According to DFT (PBEsol), interstitial B in the coincidence interface of NiSi₂(111), terminated by Si, with TiN(111), terminated by N (0.88 nm² of interface per solute atom, surface cell ratio 7:12, relative rotation 10.9°, residual TiN strain -2.8% / -2.8%) (remark: not checked against measurements; an idealized interface, with no sites tried inside the TiN) has an E_seg at the most stable site, relative to a bulk NiSi₂ interstitial site (negative = bound) of -3.88 eV.